Calculated properties

At the optB88-vdW level, SnGeO$_{2}$ (Cmc2$_{1}$, #36) shows a calculated min. direct gap of 1.996 eV.
At the PBE0@PBE level, SnSi$_{2}$O$_{6}$ (C2, #5) (+1.8% shear deformation between [001] and [010]) shows a calculated min. direct gap of 6.210 eV.
At the PBE+D3 level, BeCd$_{2}$Te$_{3}$ (beryllium cadmium telluride) (P3m1, #156) shows a calculated min. direct gap of 1.157 eV.
At the PBE+D3(BJ) level, HfZrCl$_{4}$F$_{4}$ (P2, #3) shows a calculated min. direct gap of 4.014 eV.
According to HSE06@PBE, SiAsCl (Ima2, #46) (P = 1.5 GPa) has a calculated min. direct gap of 1.546 eV.
According to HSE06@PBE, YLuTa$_{2}$O$_{8}$ (yttrium lutetium tantalum oxide) (P2, #3) (+2.4% (010) biaxial strain, out-of-plane dimension fixed) has a calculated min. direct gap of 6.325 eV.
According to DFT-HSE06, SbSe$_{2}$ (C2/c, #15) (remark: doubtful: the step to a band edge, which was taken from another method's bands, may not hold here) has a calculated min. direct gap of 0.730 eV.
At the GW (G0W0 from PBE) level, CdZnS$_{2}$ (cadmium zinc sulfide) (P6$_{3}$mc, #186) shows a calculated min. direct gap of 2.311 eV.